1. HfVO4F [C2/m, no. 12]: r2SCAN meta-GGA calculated band gap 3.15 eV